DFT results

formula, space group, method, mean distance from the Au site to its 6 nearest neighbours [Å]
AuRuNiSi3, Pm, GGA-PBEsol, 2.632
AuInSc₂Se₄, "P2/m, No. 10", r²SCAN, 3.054
Au₂In₃Sb₅, "C2/m, No. 12", r²SCAN, 2.841
Cr₂Au₂O₇, "C2/m, No. 12", r²SCAN, 2.453